Calculated properties

Task: estimate the BEEF-vdW result for HgCd5S3Se3 in P3m1.
Answer: average volume per atom 29 Å³/atom

Q: What does PBEsol give for Cs2NaInI4 in P2/m?
A: The average volume per atom is 45 Å³/atom.

Q: What does r2SCAN give for Ca2Ga2In in Immm?
A: The average volume per atom is 25 Å³/atom.

Q: What does r2SCAN give for RbAlC2O6 in R-3?
A: The average volume per atom is 12 Å³/atom.